Task: estimate the r2SCAN result for Al substituting for Sn in rutile tin dioxide [P42/mnm, tetragonal] (charge -1) (remark: such values missed their lab check, which had only other elements).
Answer: initial-state Sn 3d binding-energy shift from the perfect crystal (mean over 2 atoms 3.1 Å from the defect's centre) -0.39 eV and initial-state Sn 3d binding-energy shift from the perfect crystal (mean over 3 atoms 3.7 Å from the defect's centre) -0.33 eV